Calculations on Li₂TaNbO₆ in R3̄, rhombohedral with r²SCAN yield a lowest optical phonon frequency at Γ (imaginary shown as negative) of -114.6 1/cm, a mean high-frequency relative permittivity of 5.291, a n_∞ (orientational average) of 2.300 and an extraordinary minus ordinary refractive index of 0.092.